Calculated properties

According to r2SCAN+D3(BJ)-ATM, monoclinic Ta4MoWO12 in C2/m (remark: doubtful: it includes the strain energy of another functional's geometry) has an energy of mixing from Ta2MoO6 and Ta2WO6 in the P-31m structure of -17.82 meV/atom.